{"formula": "Mg₂Zn₂SSe₃", "sg": "P3m1", "case": "substitutional phosphorus on the sulfur site, 1 in 4", "xc": "DFT-LDA", "remark": "doubtful: the moment doesn't fit the electron count, so bands are partly filled on this k-mesh", "calculated max. energy gap near E_F [eV]": 1.597, "calculated energy separation between the highest filled and lowest empty states [eV]": 0.000}
{"formula": "Sc₅AlN₆", "sg": "C2/m", "xc": "r2SCAN meta-GGA", "calculated max. energy gap near E_F [eV]": 0.560, "calculated energy separation between the highest filled and lowest empty states [eV]": 0.560}